With DD-PBE0 on HSE06 geometries, we obtain for the vacancy–vacancy complex (V_B–V_N) in zinc-blende BN (charge +2, spin 1, about C3v symmetry, nucleus: B with 4 N at 1.56 to 1.57 Å, 2.9 Å from the atom with the most spin, mean of 3 alike) an a_iso(¹¹B) of -1.00 MHz, a b(¹¹B) (A∥ = a + 2b) of 0.38 MHz, a ¹¹B nuclear quadrupole coupling eQV_zz/h of 0.09 MHz and a ∫(ρ↑ − ρ↓) dV over the atom's Voronoi cell of -0.002 electrons.

Calculations on the boron–vacancy complex (B_C–V_C) in diamond (C) (charge -1, spin 1, about C3v symmetry, nucleus: B with 3 C at 1.57 Å, part of the defect, 2.58 Å from the atom with the most spin) with r²SCAN on HSE06 geometries (remark: in a test radical the isotropic part was over 25% off the all-electron value) yield an a_iso(¹¹B) of -16.6 MHz and a b(¹¹B) (A∥ = a + 2b) of -2.42 MHz.

With PBEsol on HSE06 geometries, we obtain for the boron–magnesium complex (B_Si–Mg_Si) in low quartz (SiO2) (charge 0, spin 1/2, about C1 symmetry, nucleus: B with 3 O at 1.35 to 1.38 Å, part of the defect, 3.04 Å from the atom with the most spin) an a_iso(¹¹B) of -0.12 MHz, a b(¹¹B) (A∥ = a + 2b) of 0.67 MHz, a ¹¹B nuclear quadrupole coupling eQV_zz/h of 3.00 MHz and a ∫(ρ↑ − ρ↓) dV over the atom's Voronoi cell of 0.001 electrons.

Calculations on the boron–oxygen complex (B_C–O_i) in 4H-SiC (4H polytype, charge +2, spin 1/2, on the quasi-cubic site of C, about Cs symmetry, nucleus: B with 1 O at 1.32 Å and 2 Si at 1.96 Å, part of the defect and with the most spin) with DD-PBE0 on HSE06 geometries yield an a_iso(¹¹B) of -15.6 MHz, a b(¹¹B) (A∥ = a + 2b) of 25.2 MHz, a ¹¹B nuclear quadrupole coupling eQV_zz/h of 4.63 MHz and a ∫(ρ↑ − ρ↓) dV over the atom's Voronoi cell of 0.263 electrons.

With PBEsol on HSE06 geometries, we obtain for the boron–chromium complex (B_Si–Cr_i) in diamond cubic Si (charge +1, spin 2, about Cs symmetry, nucleus: B with 4 Si at 2.09 to 2.19 Å and 1 Cr at 2.23 Å, part of the defect, 2.23 Å from the atom with the most spin) an a_iso(¹¹B) of -4.46 MHz, a b(¹¹B) (A∥ = a + 2b) of -0.97 MHz, a ¹¹B nuclear quadrupole coupling eQV_zz/h of -0.82 MHz and a ∫(ρ↑ − ρ↓) dV over the atom's Voronoi cell of 0.056 electrons.

Calculations on the boron–vacancy complex (B_Ga–V_Ga) in wurtzite GaN (P63mc, hexagonal) (charge 0, spin 3/2, about C1 symmetry, nucleus: B with 4 N at 1.60 to 1.66 Å, part of the defect, 1.6 Å from the atom with the most spin) with r²SCAN on HSE06 geometries (remark: in a test radical the isotropic part was over 25% off the all-electron value) yield an a_iso(¹¹B) of -8.66 MHz and a b(¹¹B) (A∥ = a + 2b) of 0.87 MHz.

Calculations on B on Si's site next to interstitial H in β-Si3N4 (P63/m) (charge -1, spin 1/2, about C1 symmetry, nucleus: B with 4 N at 1.60 to 1.62 Å, part of the defect, 2.94 Å from the atom with the most spin) with DD-PBE0 on HSE06 geometries (remark: this charge is never the stable one) yield an a_iso(¹¹B) of -0.05 MHz, a b(¹¹B) (A∥ = a + 2b) of 0.86 MHz, a ¹¹B nuclear quadrupole coupling eQV_zz/h of -0.30 MHz and a ∫(ρ↑ − ρ↓) dV over the atom's Voronoi cell of 0.000 electrons.

Calculations on the boron–hydrogen complex (B_Ge–H_i) in zinc-blende SiGe (an ordered alloy, charge -1, spin 1/2, about C3v symmetry, nucleus: B with 1 H at 1.32 Å and 3 Si at 2.05 Å, part of the defect, 3.06 Å from the atom with the most spin) with r²SCAN on HSE06 geometries (remark: this charge is never the stable one; probably depends on the cell's size; in a test radical the isotropic part was over 25% off the all-electron value) yield an a_iso(¹¹B) of 78.4 MHz and a b(¹¹B) (A∥ = a + 2b) of 7.66 MHz.